Calculated properties

At the PBEsol on HSE06 geometries level, a substitutional hafnium impurity at the aluminum site paired with interstitial hydrogen in 2H-AlN (spin-1/2 center with charge +1, near-Cs symmetry) (remark: this charge is never the stable one) shows a net spin on all the Al atoms of 0.09 electrons, a net spin on all the H atoms of 0.45 electrons, a net spin on all the Hf atoms of 0.02 electrons and a net spin on all the N atoms of 0.45 electrons.

At the r2SCAN on HSE06 geometries level, a substitutional magnesium impurity at the aluminum site paired with a substitutional nitrogen impurity at the oxygen site in alpha-Al2O3 in R-3c (charge state -1, total spin 1/2, approximate point group C1) shows a net spin on all the Al atoms of 0.00 electrons, a net spin on all the Mg atoms of 0.02 electrons, a net spin on all the N atoms of 0.83 electrons and a net spin on all the O atoms of 0.15 electrons.